{"compound": "Mg2Pt2Y", "space_group": "Cmc21, #36", "method": "r2SCAN", "electronic density of states N(EF) with SO coupling [per eV per atom]": 0.42, "SOC-corrected cohesive energy [eV/atom]": 4.44}
{"compound": "Ag2MnGeS4", "space_group": "Pna21", "method": "r2SCAN", "Ge quadrupolar coupling constant CQ (absolute value) [MHz]": 3.37, "highest zero-field quadrupole resonance frequency of the Ge nuclei [MHz]": 0.552}
{"compound": "Nb6NiSn2", "space_group": "P-62m", "method": "r2SCAN", "5p-projected electron count per Sn site in the occupied bands": 2.8, "centroid of the occupied Sn 5p PDOS (EF = 0) [eV]": -3.28}
{"compound": "Co5Ir3La16", "space_group": "Cm, #8", "method": "r2SCAN", "total spin magnetic moment with spin-orbit coupling [μB per formula unit]": 0.58}
{"compound": "DyPtAs", "space_group": "P63/mmc", "method": "r2SCAN", "remark": "metallic, and in good metals electrons carry most of the heat", "Wiedemann–Franz electronic thermal conductivity at 300 K [W/(m·K)]": 16, "B/G ratio": 2.49, "longitudinal wave speed cL [km/s]": 4.00, "vt [km/s]": 2.05, "average sound speed v_avg [km/s]": 2.29, "ΘD [K]": 251, "lower limit of lattice thermal conductivity [W/(m·K)]": 0.61}
{"compound": "CrO24P6Sb3", "space_group": "R3, #146", "method": "r2SCAN+U shifted to the HSE06 gap", "n∞": 1.65, "ε∞": 2.74, "real part of the complex refractive index at 589 nm": 1.67, "birefringence in the long-wavelength limit": 0.011, "optical anisotropy Δn (589 nm)": 0.012, "Abbe number": 54}
{"compound": "Ce2MoN6Ta", "space_group": "P21/c, #14", "method": "r2SCAN", "average net Bader charge per Ce atom [e]": 2.09, "average net Bader charge per Ta atom [e]": 2.57, "average net Bader charge per Mo atom [e]": 2.29, "average net Bader charge per N atom [e]": -1.51}
{"compound": "Ca2O6PbTe", "space_group": "R3, #146", "method": "r2SCAN", "volume [Å³ per atom]": 14.8}
{"compound": "Co2La5Ni", "space_group": "I4/mcm, #140", "method": "r2SCAN + SOC", "mL(Co) with spins along the c direction [μ_B]": 0.061, "orbital magnetic moment of cobalt with spins along the a axis [μ_B]": 0.062}
{"compound": "BaF6Sn2", "space_group": "C2/c, #15", "method": "r2SCAN", "5p-projected electron count per Ba site in the occupied bands": 5.9, "occupied Ba 5p band centre relative to the VBM [eV]": -10.80, "5s-projected electron count per Sn site in the occupied bands": 1.6, "occupied Sn 5s band centre relative to the VBM [eV]": -3.11, "5p-projected electron count per Sn site in the occupied bands": 0.9, "occupied Sn 5p band centre relative to the VBM [eV]": -2.99}
{"compound": "AgRh4Sn3Sr2", "space_group": "P-4m2, #115", "method": "r2SCAN", "ħω_p [eV]": 3.25, "√⟨v_F²⟩ [×10⁵ m/s]": 4.78, "resistivity–mean free path product (ρλ) [×10⁻¹⁶ Ω m²]": 22.7, "min. plasma freq. [eV]": 2.64, "maximum Drude plasma frequency [eV]": 3.52, "product of resistivity and electron mean free path along the most favourable axis [×10⁻¹⁶ Ω m²]": 19.4}
{"compound": "AlO6Ru2", "space_group": "P321, #150", "method": "HSE06", "calculated band gap [eV]": 0.64}